When the singly negative NV centre in zinc-blende SiC with a lattice strain of (+2, +2, +2)% and a nuclear spin bath of 3% ¹³C and 4.7% ²⁹Si is calculated with r2SCAN hyperfine tensors in a cluster-correlation expansion (single nuclei), the Ramsey dephasing time is 0.350 µs.